We ran hybrid DFT (HSE06) on a Si dangling bond with three Si back-bonds in the near-interface region of Si(001) covered by HfSiO₄ (0.5 Å into the Si from interface 2, the lower (001) face of Si against HfSiO4, total charge 0, reaction: Si• + HCl → Si-Cl + H) (remark: one path at one site in one model; the released atom ends up bonded, not free; not checked against measurements) and found that its energy of the initial state relative to the neutral dangling bond alone and HCl in the gas is 0.42 eV and its energy of the final state relative to the neutral dangling bond alone and HCl in the gas is -0.90 eV.